Computed values

Within HSE06, the (02-21) surface of Sr3CaIrO6 (R-3c) (ending in O (out of SrCaO2) over O, Sr, Ir, Sr and O, from the bulk band edges) is found to have an electron affinity of 3.4 eV.